Simulation summary

I/Ir(100) with 10.2 I atoms nm⁻² adsorbed on the originally clean surface, reaction 1/2 I2(g) → I(surface), 1.18 nm² cell
functional: RPBE//r²SCAN+rVV10
remark: r2SCAN+rVV10 missed its lab check; a rebuilt layer, which a real surface needn't reach
avg. reaction energy, zero to current coverage: -0.76 eV
average reaction energy from 6.8 per nm² to this coverage: 0.09 eV

Cl-covered diamond(100) at 4.0 Cl atoms/nm², starting from the clean (2×1) symmetric-dimer surface, reaction Cl(g) → Cl(surface), 1.01 nm² cell
functional: HSE06//r²SCAN+rVV10
remark: r2SCAN+rVV10 missed its lab check on metals; r2SCAN+rVV10's magnetism here may be an artefact
avg. reaction energy, zero to current coverage: -3.36 eV

rearranged form of bare C54-TiSi₂(001), after adsorbing 3.8 O per nm², reaction H2O(g) → O(surface) + H2(g), 1.57 nm² cell
functional: rev-vdW-DF2//r²SCAN+rVV10
remark: not checked against measurements; a rebuilt layer, which a real surface needn't reach
avg. reaction energy, zero to current coverage: -1.65 eV

I adsorbed on clean Si(100)-p(2×2) with tilted dimers, 8.5 atoms/nm², reaction 1/2 I2(g) → I(surface), 1.18 nm² cell
functional: RPBE//r²SCAN+rVV10
remark: r2SCAN+rVV10 missed its lab check on metals; a rebuilt layer, which a real surface needn't reach
avg. reaction energy, zero to current coverage: -0.86 eV
average reaction energy from 6.8 per nm² to this coverage: 0.85 eV

Ge(100)-(2×1):Cl (one Cl per dimer atom) with 3.1 O per nm² adsorbed, reaction H2O(g) → O(surface) + H2(g), 1.28 nm² cell
functional: r²SCAN+rVV10
remark: this method missed its lab check on metals; a rebuilt layer, which a real surface needn't reach
avg. reaction energy, zero to current coverage: 0.00 eV

O/Ag(100) with 0.8 O atoms nm⁻² adsorbed on the originally clean surface, reaction O(g) → O(surface), 1.33 nm² cell
functional: rev-vdW-DF2//r²SCAN+rVV10
remark: r2SCAN+rVV10 missed its lab check
avg. reaction energy, zero to current coverage: -3.87 eV

initially bare NbN(100), after adsorbing 10.3 H per nm², reaction 1/2 H2(g) → H(surface), 0.78 nm² cell
functional: RPBE//r²SCAN+rVV10
remark: not checked against measurements; a rebuilt layer, which a real surface needn't reach
avg. reaction energy, zero to current coverage: 0.03 eV
average reaction energy from 7.7 per nm² to this coverage: 0.03 eV

Br-substituted rutile SnO₂(110) (initially bare, 1.6 O/nm² replaced, 2 Br per O), reaction O(surface) + Br2(g) → 2 Br(surface) + 1/2 O2(g), 1.29 nm² cell
functional: r²SCAN+rVV10
remark: not checked against measurements; sensitive to the slab's thickness
avg. reaction energy, zero to current coverage: -1.12 eV

originally bare (0001) face of alpha-Al₂O₃ with 2.9 oxygen atoms removed per square nanometer and 2 Br put in place of each, reaction O(surface) + Br2(g) → 2 Br(surface) + 1/2 O2(g), 1.37 nm² cell
functional: r²SCAN+rVV10
remark: not checked against measurements; a rebuilt layer, which a real surface needn't reach
avg. reaction energy, zero to current coverage: -0.21 eV

SiO₂(0001) (α-quartz, initially bare, Si-O-Si terminated) after O → 2 Cl substitution at 2.8 sites/nm², reaction O(surface) + Cl2(g) → 2 Cl(surface) + 1/2 O2(g), 1.44 nm² cell
functional: HSE06//r²SCAN+rVV10
remark: not checked against measurements; a rebuilt layer, which a real surface needn't reach
avg. reaction energy, zero to current coverage: 0.45 eV

Cl/Rh(100) with 7.0 Cl atoms nm⁻² adsorbed on the originally clean surface, reaction Cl(g) → Cl(surface), 1.15 nm² cell
functional: RPBE//r²SCAN+rVV10
remark: r2SCAN+rVV10 missed its lab check; r2SCAN+rVV10's magnetism here may be an artefact
avg. reaction energy, zero to current coverage: -2.84 eV

initially bare 4H-SiC(11-20), after adsorbing 22.4 H per nm², reaction 1/2 H2(g) → H(surface), 1.07 nm² cell
functional: HSE06//r²SCAN+rVV10
remark: r2SCAN+rVV10 missed its lab check on metals; a rebuilt layer, which a real surface needn't reach
avg. reaction energy, zero to current coverage: -0.83 eV
average reaction energy from 18.7 per nm² to this coverage: 0.11 eV